* CuPdPO in P4/nmm: DFT-r2SCAN formation energy from the elements -0.4 eV/atom
* Zn3Mg3SeTe5 in P3m1: DFT-PBEsol formation energy from the elements -0.6 eV/atom
* CaC4S4 in I41/amd: SevenNet-0+D3(BJ) (machine-learned potential) formation energy from the elements 0.0 eV/atom
* LaPdSi in P-6m2: r2SCAN+SOC formation energy from the elements -1.0 eV/atom
* Ba2P in I41/amd: DFT-r2SCAN formation energy from the elements -1.0 eV/atom
* AlTiIrTa in F-43m: MS2 (remark: not the ground state) formation energy from the elements -0.5 eV/atom
* AlGa3In2Sb6 in P3m1: DFT-r2SCAN formation energy from the elements -0.2 eV/atom
* Sc2LaNO2 in P-3m1: DFT-HSE06 (remark: doubtful: it includes the strain energy of another functional's geometry) formation energy from the elements -2.7 eV/atom